Calculated properties

Q: What does RPBE//r2SCAN+rVV10 give for the reaction Ge2H6(g) + H* → GeH3* + GeH4(g) (exchange with a surface group; the molecule's Ge atom gives one of its own H atoms to the leaving group, and takes the surface's) at a surface Si atom on Si(001)-(2×1)-H surface, one Ge atom located just below the surface reaction site (A = 2.36 nm² per surface cell) (remark: not checked against measurements; the saddle covers only part of the step)?
A: The activation barrier (from the adsorbed state) is 1.31 eV, the transition-state energy (relative to the separated reactants) is 1.69 eV, the reverse barrier (from the adsorbed products) is 1.57 eV and the overall barrier (largest rise from any state to a later one, desorption included) is 1.69 eV.

Task: estimate the rev-vdW-DF2//r2SCAN+rVV10 result for the reaction OH* + BuCCH → C6H9* + H2O (BuCCH = 1-hexyne) on amorphous Al2O3 film surface with an areal OH density of 7.2/nm² (A = 1.11 nm² per cell) (remark: r2SCAN+rVV10 missed its lab check on barriers; includes a surface proton's move; one patch of a glass that a learned potential made; the slab has a lower form).
Answer: activation barrier (from the adsorbed state) 1.23 eV

Task: estimate the optB88-vdW//r2SCAN+rVV10 result for the reaction [C6H5S]* + Ru(EtCp)2 → EtCp* + [C6H5S]Ru(EtCp) (Ru(EtCp)2 = bis(ethylcyclopentadienyl)ruthenium) at a full inhibitor layer of benzenethiol (bound by PhSH → C6H5S* + ½ H2; 2.8 per nm²), less one molecule per cell, on bare TiN(100) slab (A = 1.78 nm² per cell) (remark: not checked against measurements; a lower path may exist; from a constrained structure, not a true saddle; its electronic state is in doubt).
Answer: activation barrier (from the adsorbed state) 3.01 eV

Task: estimate the RPBE//r2SCAN+rVV10 result for the reaction SiH2Cl* → SiH2* + Cl* (decomposition of an adsorbed fragment; the group's Cl moves to a surface Ge atom that is three or more bonds from its site, and its Si atom bonds to a surface Ge atom that is two bonds from its site) at the two atoms of one dimer (Ge-SiH2Cl and Sn-Cl) on otherwise bare Ge(001)-(2×1) (A = 2.56 nm² per surface cell) (remark: r2SCAN+rVV10 missed its lab check on barriers; a higher saddle may lie on the way; a lower path may exist; a state with two lone dangling bonds may have a lower, spin-polarized form; other bonds change too).
Answer: activation barrier 1.35 eV and reverse barrier 0.52 eV

Task: estimate the r2SCAN+rVV10 result for the reaction Si-H* + SiH4 → Si-SiH3* + H2 (ligand exchange on a hydrogen-ended surface) on Si(100)-(2×1):H (one H per dimer atom) (in-plane supercell area of 1.18 nm²) (remark: not checked against measurements).
Answer: activation barrier (from the adsorbed state) 2.48 eV, transition-state energy (relative to the separated reactants) 2.29 eV, reverse barrier (from the adsorbed products) 2.47 eV and overall barrier (largest rise from any state to a later one, desorption included) 2.48 eV

Task: estimate the HSE06-D3(BJ)//r2SCAN+rVV10 result for the reaction O-H* + Ta(NMe2)5 → O-Ta(NMe2)4* + HNMe2 (Ta(NMe2)5 = pentakis(dimethylamido)tantalum) on methylated a-SiO2 slab modeling SiOCH, bearing 2.8 Si-CH3 groups and 1.4 OH groups per nm² (A = 1.45 nm² per cell) (remark: r2SCAN+rVV10 missed its lab check on barriers; one patch of a glass that a learned potential made; the slab may have a lower form).
Answer: activation barrier (from the adsorbed state) 0.07 eV and transition-state energy (relative to the separated reactants) -0.97 eV

Task: estimate the optB88-vdW//r2SCAN+rVV10 result for the reaction O-H* + Hf(OiPr)4 → O-Hf(OiPr)3* + iPrOH (Hf(OiPr)4 = tetraisopropoxohafnium) on native cobalt oxide, modelled as wurtzite CoO(0001) with 5.7 bridging OH/nm² (A = 1.40 nm² per cell) (remark: r2SCAN+rVV10 missed its lab check on barriers; includes a rearrangement of the surface; this method nearly closes the oxide's gap).
Answer: activation barrier (from the adsorbed state) 0.47 eV

Task: estimate the optB88-vdW//r2SCAN+rVV10 result for the reaction Ru(EtCp)2 → C14H17Ru* + H* (by C-H scission; Ru(EtCp)2 = bis(ethylcyclopentadienyl)ruthenium) at a full inhibitor layer of CF3COOH (bound by CF3COOH → C2O2F3* + ½ H2; 6.1 per nm²), less one molecule per cell, on bare Cu(111) (1.48 nm² cell) (remark: not checked against measurements; the adsorbed precursor is ionized, so this holds only at about one per cell).
Answer: activation barrier (from the adsorbed state) 1.72 eV

Task: estimate the rev-vdW-DF2//r2SCAN+rVV10 result for the reaction HexSH → C6H13S* + H* (by C-H scission; HexSH = hexanethiol) on clean tungsten (110) surface (A = 1.13 nm² per cell) (remark: r2SCAN+rVV10 missed its lab check on barriers).
Answer: activation barrier (from the adsorbed state) 0.65 eV and transition-state energy (relative to the separated reactants) -1.37 eV

Q: What does RPBE//r2SCAN+rVV10 give for the reaction O-H* + (O)2Hf(NMe2)2* → (O)3Hf(NMe2)* + HNMe2 (later ligand exchange; following O-H* + Hf(NMe2)4 → O-Hf(NMe2)3* + HNMe2 and then O-H* + O-Hf(NMe2)3* → (O)2Hf(NMe2)2* + HNMe2; the grafted Hf is bonded to three O of the surface) on hydroxylated m-HfO2(001) (7.6 bridging OH nm⁻²) (A = 1.06 nm² per surface cell) (remark: r2SCAN+rVV10 missed its lab check on barriers; may be largely strain)?
A: The activation barrier is 0.15 eV, the reverse barrier (from the adsorbed products) is 1.25 eV and the overall barrier (largest rise from any state to a later one, desorption included) is 0.21 eV.

Task: estimate the HSE06-D3(BJ)//r2SCAN+rVV10 result for the reaction N-H* + MoO2Br2 → N-MoO2Br* + HBr on a-Si3N4 with an areal density of 4.3 per nm² for NH2 and 4.3 per nm² for NH (A = 1.16 nm² per cell) (remark: r2SCAN+rVV10 missed its lab check on barriers; its edge-sharing tetrahedra may be unusually reactive; one patch of a glass that a learned potential made; the slab has a lower form).
Answer: activation barrier (from the adsorbed state) 0.52 eV and transition-state energy (relative to the separated reactants) -1.28 eV

Task: estimate the r2SCAN on r2SCAN+rVV10 geometries result for the reaction Si-O + H2 → Si-H + H-O of one molecule with one Si-O bond in Si28B6P4O75 model of BPSG with three B and two P for every 14 Si (single site chosen for a low-energy product: bond length 1.62 Å, Si under attack bound to 4 O, departing O bound to 1 B and 1 Si with a bond angle of 121°) (remark: barely checked against measurements; the glass is a bond-switching model; other bonds change too; probably about 0.2 eV too low, to judge by coupled cluster on molecules).
Answer: activation barrier (from the molecule's lowest state beside the bond) 2.24 eV